Computed values

| crystal | space group | case | method | remark | result |
|---|---|---|---|---|---|
| InGaB2As2P2 | P1 | - | r2SCANh | doubtful: it includes the strain energy of another functional's geometry | ΔE_mix vs. Cm InGaB2As4 and Cm InGaB2P4 13.01 meV atom⁻¹ |
| Sc2RhPd intermetallic | P4/mmm | Li_Pd, 1 in every 8 substituted | r2SCAN | - | a-axis lattice constant 3.226 Å; c-axis length 6.632 Å; ⟨d⟩ from the doped site to its 14 NNs 3.032 Å; volumetric strain based on volume per atom 0.324 % |
| ZrFeGa intermetallic | P-62m | - | MACE-MPA-0 (machine-learned potential) | - | V/N 16 A^3/atom |
| (101) Ge1 Mn2 Se4 surface | I-42m | 10.1 Å thick | MGGAC | not the ground state | valence band maximum below the vacuum level 6.1 eV |
| (100) C1 Si7 surface | C2/m | 3.7 Å thick | HSE06 | - | electronic density of states near the Fermi level (within about 0.2 eV) 0.208 states/eV per atom |
| wurtzite-stannite MgCu2SiSe4 | - | Ag_Si, 1 in every 4 substituted | MACE-MPA-0 (machine-learned potential) | - | substitution energy E_sub 1.9 eV |
| PdAgZn2 intermetallic | P4/mmm | - | PET-MAD-S 1.6 (machine-learned potential) | - | K_0 99 GPa |
| cadmium tin oxide Cd2SnO4 | Pbam | - | AK13 | - | computed widest band gap in the vicinity of the Fermi level 1.699 eV; computed energy separation between the highest filled and lowest empty states 1.699 eV |
| Sc5Pd4Si6 | Immm | Ag substituting for Pd, 25% Ag | r2SCAN+D3(BJ) | doubtful: the average over energy may be far from the value at the Fermi level itself, and can even change the other way | electronic density of states near the Fermi level (within about 0.4 eV) 0.318 states/eV per atom |
| magnesium carbide Mg2C3 | C2/m | (010) slab, 9.3 Å thick | LDA | doubtful: it includes the strain energy of another functional's geometry | γ_surf 0.9 J/m^2 |
| YbNiAl intermetallic | P-62m | (10-10) slab, 5.7 Å thick | HSEsol | doubtful | electronic density of states near the Fermi level (within about 0.2 eV) 0.374 states/eV per atom |
| C5 Si2 Ti1 W2 | P3m1 | Ga_Si (site 2 of 2), 1 in every 8 substituted | r2SCAN+SOC | doubtful: it includes the strain energy of another functional's geometry | substitution energy E_sub 0.7 eV |
| cesium gallium hydride CsGaH4 | Pnma | (100) slab, 14.8 Å thick | HSE06 | doubtful: two programs disagree under PBEsol | film thickness (nucleus to nucleus) 15.42 Å; min. internuclear distance 1.590 Å |
| Rh3CoAl4 intermetallic | P4/mmm | Pb_Al (8-fold site), 1 in every 16 substituted | MS1 | doubtful | total magnetization of the cell 3.727 μ_B |
| Zr2Fe2In intermetallic | P4/mbm | - | r2SCAN | - | electronic density of states near the Fermi level (within about 0.4 eV) 0.690 states/eV per atom; spin polarization ratio near the Fermi energy -9.38 %; largest atomic spin magnetic moment 2.185 μ_B |
| Co2AgAl intermetallic | P3m1 | - | HSE06 | - | electronic density of states near the Fermi level (within about 0.2 eV) 0.179 states/eV per atom; spin polarization ratio near the Fermi energy -9.49 %; largest atomic spin magnetic moment 2.312 μ_B |